Within r²SCAN+SOC, Al3NPAs (P1) is found to have a calculated gap between filled and empty levels of 0.000 eV.
A neutral Si-on-Ru antisite in LiTaRuSi (F-43m) (32-atom cell) was studied in HSE06 hybrid DFT (remark: doubtful: the moment doesn't fit the electron count, so bands are partly filled on this k-mesh), where its calculated gap between filled and empty levels equals 0.000 eV, its net spin moment of the cell equals 3.5 μB and its largest spin moment on one atom equals 0.447 μB.
Within HSE06 hybrid DFT, a neutral In vacancy (V_{In}) (site 2 of 2) in CuIn2Se3Cl (P1) (35-atom cell) is found to have a calculated gap between filled and empty levels of 1.099 eV, a net spin moment of the cell of 1 μB and a largest spin moment on one atom of 0.326 μB.
A neutral P antisite on the Nb site (P_{Nb}) (site 5 of 5) in Nb8AsP7 (P1) (32-atom cell) was studied in HSE06 hybrid DFT, where its calculated gap between filled and empty levels equals 0.000 eV.
A Zn-for-Ga substitution (Zn_{Ga}) (site 5 of 5) in InGa5As4Sb2 (P3m1) (1 in 15) was studied in HSE06 hybrid DFT, where its calculated gap between filled and empty levels equals 0.000 eV.
Ni substituting for In in InN (F-43m) (12.5% Ni) was studied in r2SCAN meta-GGA, where its calculated gap between filled and empty levels equals 0.000 eV.
Pt substituting for Ge in Cu2ZnGeTe4 (I-42m) (1 in 4) was studied in PBEsol+U, where its calculated gap between filled and empty levels equals 0.000 eV.
Within HSE06 hybrid DFT, a Rh-for-Sn substitution (Rh_{Sn}) in rhombohedral CdSnO3 (1 in 8) is found to have a calculated gap between filled and empty levels of 1.794 eV, a net spin moment of the cell of 1 μB and a largest spin moment on one atom of 0.739 μB.
Within HSE06 hybrid DFT, a Bi-for-Sn substitution (Bi_{Sn}) in Pb2Sn2Se3Te (Pmmm) (1 in 8) is found to have a calculated gap between filled and empty levels of 0.000 eV.
Within HSE06 hybrid DFT, a vanadium-for-Ti substitution in orthorhombic CaTiO3 (Pnma) (1 in 8) is found to have a calculated gap between filled and empty levels of 2.538 eV, a net spin moment of the cell of 1 μB and a largest spin moment on one atom of 0.830 μB.
A Tl-for-Cd substitution (Tl_{Cd}) (next to 4 Se) in Cd2Zn2Se3Te (Pm) (12.5% Tl) was studied in HSE06 hybrid DFT, where its calculated gap between filled and empty levels equals 0.206 eV, its net spin moment of the cell equals 1 μB and its largest spin moment on one atom equals 0.199 μB.
Within DFT (PBEsol), a neutral S vacancy (next to 1 Bi and 2 La) in Rb2LaBiS4 (P2/m) (32-atom cell) is found to have a calculated gap between filled and empty levels of 0.759 eV.